{"formula": "AuAg₉InSb", "sg": "Pm, #6", "xc": "MACE-MPA-0 (machine-learned potential)", "average volume per atom [Å³ per atom]": 19.0}